Computed values

When a vacant nitrogen site neighboring a silicon atom occupying an aluminum lattice site (Vac_N–Si_Al) in w-aluminum nitride (charge +1, spin 1/2, about Cs symmetry, nucleus: Al with 4 N at 1.87 to 1.92 Å, 3.09 Å from the atom with the most spin, mean of 2 alike) is calculated with DD-PBE0 on HSE06 geometries (remark: the isotropic part lacks core polarization), the isotropic ²⁷Al HFCC is 12.2 MHz and the ²⁷Al dipolar hyperfine coupling b (A∥ = a_iso + 2b) is 1.14 MHz.